{"compound": "Mn2InGe", "space_group": "No. 107", "method": "DFT-PBEsol", "formation energy [eV/atom]": 0.00}
{"compound": "Ag2SrCdCl6", "space_group": "No. 146", "method": "DFT-PBEsol", "volume [Å³/atom]": 25.0}